{"compound": "AsO2", "space_group": "P21/m", "method": "r²SCAN+rVV10", "pressure derivative of the band gap [meV/GPa]": 15.4, "calculated bandgap volume deformation potential αV [eV]": -0.44, "calculated logarithmic volume derivative of the minimum direct bandgap [eV]": -0.44, "bulk modulus [GPa]": 28.8}
{"compound": "SrPtAs", "space_group": "P63/mmc", "method": "r2SCAN meta-GGA", "real part of the dielectric constant at a wavelength of 633 nm": -7.3, "imaginary part of the relative permittivity at 633 nm": 7.4}
{"compound": "half-Heusler LuNiBi", "method": "r2SCAN meta-GGA", "pressure derivative of the band gap [meV/GPa]": 2.9, "calculated bandgap volume deformation potential αV [eV]": -0.27, "calculated logarithmic volume derivative of the minimum direct bandgap [eV]": -8.61, "bulk modulus [GPa]": 93.3}
{"compound": "Sr3CoTi2O9", "space_group": "P-3m1", "method": "r²SCAN+U", "⟨V_Bader⟩(Sr) [Å³]": 15.0, "⟨V_Bader⟩(Co) [Å³]": 6.6, "⟨V_Bader⟩(Ti) [Å³]": 6.6, "⟨V_Bader⟩(O) [Å³]": 11.9}